r²SCAN predicts that NbGaF6 (R-3) has a volume of 17.6 Å³/atom.